First-principles data

crystal; symmetry; system; theory; remark; result
amorphous Si3N4 surface with 4.3 NH2 nm⁻² and 4.3 NH nm⁻²; -; "reaction N-H* + Mo(NtBu)2(NMe2)2 → N-Mo(NtBu)2(NMe2)* + HNMe2 (Mo(NtBu)2(NMe2)2 = bis(tert-butylimido)bis(dimethylamido)molybdenum) at a full inhibitor layer of acetic acid (bound by AcOH + NH2* → C2H3O2* + NH3; 4.3 per nm²), less one molecule per cell,, 1.16 nm² cell, gas at 10 Pa"; transition-state theory on ωB97M-V//r2SCAN+rVV10; "not checked against measurements; an unconfirmed saddle; its edge-sharing tetrahedra may be unusually reactive; one patch of a glass that a learned potential made; the separated products may be too high; the slab has a lower form; with estimated vibrations"; "log10 of net reaction events per site per second at 150 °C, disregarding competing reactions -12.1; log10 of net reaction events per site per second at 250 °C, disregarding competing reactions -11.1; log10 of net reaction events per site per second at 350 °C, disregarding competing reactions -10.3"
adsorbate-free Al(111); -; "C atom (bonded to 3 H and Al; one of 2 alike) of intact adsorbed AlMe2Cl, coverage 0.91 per nm²"; PBEsol ΔSCF on r2SCAN+rVV10 geometries; its lab check passed, but had no case like this; binding energy of the C 1s photoemission line (zero at the Fermi level, calibrated using one measured line) 283.41 eV
SiH3(NMe2) adsorbed on bare monoclinic HfO2(-111); -; coverage 0.76 per nm², intact; RPA+rSE@PBEsol//r2SCAN+rVV10; not checked against measurements; E_ads (negative for stable adsorption) -1.84 eV
splitting of chemisorbed SiClF3 into adsorbed SiClF2 and a fluorine adatom on Si-terminated NbSi2(10-12); -; -; optB88-vdW//rev-vdW-DF2; the same calculation in rev-vdW-DF2 missed its lab check; "Ea from the adsorbed reactant 0.73 eV; energy of the activated complex relative to the reactant in the gas phase 0.37 eV"
AlN (aluminium nitride); No. 186; substitutional Ga on the Al site at a pure-edge threading dislocation (b = a), Burgers vector 1/3⟨11-20⟩, line along [0001], glide plane (1-100), core structure: 4 ring, one defect per 10.0 Å of line; DFT (r2SCAN); -; "shortest bond length of Ga at the dislocation core in the 0 charge state 1.84 Å; Loewdin partial charge of the gallium atom at the dislocation core, for overall defect charge 0 0.83 e; distance r from the core center, most stable site, charge state 0 2.9 Å; Voronoi excess volume, before segregation, of its most favourable core site at charge 0 12.4 %"
the reaction CH3C(CH)N* → CH3CN* + CH* on Mo(110); -; -; rev-vdW-DF2; -; "transition-state C–C bond length for the bond being broken 1.95 Å; imaginary frequency of the transition state (magnitude, rigid slab) 365 cm⁻¹; q_ads(TS), net Bader charge -1.84 e; ZPE correction to the forward barrier -0.10 eV"
Cl/Si(100)-(2×1) at one Cl per dimer atom; -; GeH4 adsorbed, 1.18 nm² cell, gas at 10 Pa; transition-state theory on r2SCAN+rVV10; not checked against measurements; log10 θeq of the intact molecule at 250 °C, neglecting reactions -8.5
bare Ru(0001); -; reacted Cr(CO)6 (split into C4CrO4 (on Ru) and 2 × CO (on Ru)), coverage 0.99 per nm²; r2SCAN on r2SCAN+rVV10 geometries; other products may be lower; work function after adsorption 5.97 eV
amorphous InGaZnO4; -; "12 O atoms (those within 4 Å of the defect) at interstitial H (charge -1; as H on metal; nearest metals Zn at 1.7 Å, Zn at 1.7 Å, Ga at 2.8 Å, Zn at 3.4 Å and Ga at 3.5 Å)"; DFT (r2SCAN); "not checked against measurements; a learned potential made the glass; usually not the lowest form at this charge; includes a lasting rearrangement of the glass; without the cell's charged background, about 0.2 eV higher per unit of positive charge"; mean O 1s binding energy shift in the initial-state approximation, relative to the same atoms without the defect 0.04 eV
gaseous Sn(acac)2; -; name: bis(acetylacetonato)tin; ωB97M-V//ωB97X-D3(BJ); -; "proportion of C 2p character in the extra electron's orbital in the optimised anion structure 65 %; proportion of O 2p character in the extra electron's orbital in the optimised anion structure 21 %; proportion of H 1s character in the extra electron's orbital in the optimised anion structure 9 %; residual weight of the relaxed anion's extra-electron orbital after projecting out the occupied free-atom shells 5 %; r.m.s. radius of the attached electron's orbital in the geometry-optimised anion 2.1 Å"
free-standing α-Al2O3(10-10) thin film (corundum, R-3c, 8 cation layers); -; indexed on a 4.8 × 4.8 × 13.0 Å cell, bare; r2SCAN on r2SCAN+rVV10 geometries; not checked against measurements; "E_surf (mean of both faces) 2.39 J/m²; energy relative to the bulk α (corundum, R-3c) phase 573.7 meV per cation; vacuum-level difference ΔE_vac between the two sides (absolute value) 0.00 eV"
interstitial O near the interface of amorphous Al2O3 on amorphous InGaZnO4; -; 0.8 Å into the amorphous InGaZnO4 from interface 1, bonded to 1 O at charge +2, bonded to 1 Al + 1 Ga + 1 Zn at charge -2; DFT (r2SCAN); "one site in one model; the glass itself may hold the carrier; the same calculation in HSE06 missed its lab check"; thermodynamic transition level ε(+2/+1) relative to the valence band maximum of amorphous InGaZnO4 0.27 eV
Ir (iridium); No. 225; freestanding 0.89 nm thick membrane with (111) surface orientation, made, 4 atomic layers, 300 K, current along [10-1]; RPBE on rescaled r2SCAN geometries; not checked against measurements; "conductance per unit width in the ballistic limit (Fermi energy shifted by -0.2 eV) 20.8 G₀/nm; conductance per unit width in the ballistic limit (Fermi energy shifted by -0.1 eV) 20.1 G₀/nm; conductance per unit width in the ballistic limit (Fermi energy shifted by +0.1 eV) 18.8 G₀/nm; conductance per unit width in the ballistic limit (Fermi energy shifted by +0.2 eV) 19.2 G₀/nm"
the reaction Al(CH3CH(CH2)CH3)3Cl* → Al(CH3CH(CH2)CH3)2Cl* + CH3CH(CH2)CH3* on Al/Co-terminated CoAl(110); -; -; RPBE//rev-vdW-DF2; an earlier saddle may be higher; Ea from the adsorbed reactant 0.16 eV
gaseous NbMeF4; -; -; PBE0-D3(BJ); -; "Nb-L bond length (L bound through C) 2.125 Å; shortest center-to-ligand Nb-F distance 1.839 Å; longest Nb–F distance from central atom to ligand 1.869 Å; IAO charge on the central Nb 2.04 e; net Bader charge on the Nb center 2.88 e"
BN (boron nitride); No. 216; C substitutional on N, charge 0, spin 1/2, about C3v symmetry, nucleus: B with 4 N at 1.56 to 1.58 Å, 4.03 Å from the atom with the most spin, mean of 3 alike; r2SCAN on HSE06 geometries; in a test radical the isotropic part was over 25% off the all-electron value; "isotropic hyperfine parameter a for ¹¹B 3.33 MHz; b(¹¹B) (A∥ = a + 2b) 1.78 MHz"
inelastic electron–Si2H6 collision yielding the cation SiH3⁺ and the anion SiH3⁻ in the gas phase; -; -; ωB97M-V//ωB97X-D3(BJ); not checked against measurements; 0 K thermochemical threshold energy 9.81 eV
tetragonal barium titanium oxide; No. 99; interstitial F atom; DD-RSH-CAM; "the perfect host is probably unstable at 0 K; the guest may have taken a host atom's site; this charge state isn't settled"; closest fluorine–titanium distance, charge state +3 2.13 Å
a-SiO2 (4.1 Si-CH3/nm²); -; "C atom (in C7H6O; bonded to H and 2 C; one of 5 alike) of reacted benzaldehyde (turned into C8H9O (with CH3 from the slab, on Si)), coverage 0.69 per nm²"; r2SCAN ΔSCF on r2SCAN+rVV10 geometries; "not checked against measurements; one small patch, and a learned potential made the glass; other products may be lower"; "core-level C 1s binding-energy shift (relative to C bonded to H and 2 C in gaseous benzaldehyde, 1.39 and 1.39 Å from its heavy neighbours) -1.62 eV; initial-state part of the C 1s shift (relative to C bonded to H and 2 C in gaseous benzaldehyde, 1.39 and 1.39 Å from its heavy neighbours) -1.01 eV; final-state (screening) part of the C 1s shift (relative to C bonded to H and 2 C in gaseous benzaldehyde, 1.39 and 1.39 Å from its heavy neighbours) -0.61 eV"
Mg-doped monoclinic ZrO2 (P21/c) with Mg on 3.12% of cation sites and charge-compensating vacancies on 1.56% of O sites; -; clamped to the polar phase's (001) plane at +3% biaxial strain, in its own lowest orientation, one quasi-random Zr31MgO63 cell; r2SCAN+rVV10; not checked against measurements; "average clamped static dielectric constant 19.7; out-of-plane static dielectric constant at constant strain, long and twofold axes lying in the film plane 21.3; average high-frequency dielectric constant ε∞ 4.79; smallest principal component of the clamped static dielectric tensor 16.9; second-largest principal static permittivity at constant strain 20.7; largest principal static dielectric constant at fixed strain 21.4"
neighbouring pair of S vacancies in one S sublayer of free-standing monolayer 1T-HfS2; -; -; r2SCAN+rVV10; a further charge may be stable; thermodynamically stable charge state with the Fermi level at mid-gap 2 e
thermal ALD of TiAl on Al-terminated γ-TiAl(110) from TiBr4, then AlI3, then H2; -; doses: 10 Pa for 2 s then 100 Pa for 10 s then 100 Pa for 10 s, with 5 s purges; a mean-field microkinetic model on optB88-vdW//rev-vdW-DF2 (worse than guessing on published processes); "this model missed its lab check; saturation is unsure, as dense layers rebuild the surface; etching; that may be false, as this functional puts deposition too far uphill; the amount may depend on the film's assumed reach"; "net Al gain per ALD cycle at a substrate temperature of 300 °C -5.6 atoms/nm²; net Ti gain per ALD cycle at a substrate temperature of 300 °C -5.6 atoms/nm²; net Al gain per ALD cycle at a substrate temperature of 400 °C -7.5 atoms/nm²; net Ti gain per ALD cycle at a substrate temperature of 400 °C -7.5 atoms/nm²"
dissociative ionization of gas-phase GaCl2 by electron impact to give GaCl⁺ + Cl + 2e⁻; -; -; CCSD(T)//ωB97X-D3(BJ); not checked against measurements; 0 K thermochemical threshold energy 11.89 eV
decomposition of surface-bound CF3C(O)CC(O)CF2O to surface-bound CF3C(O)CC(O)CFO and fluorine adatom on Cu(111); -; -; optB88-vdW//rev-vdW-DF2; the same calculation in rev-vdW-DF2 missed its lab check; Ea from the adsorbed reactant 0.24 eV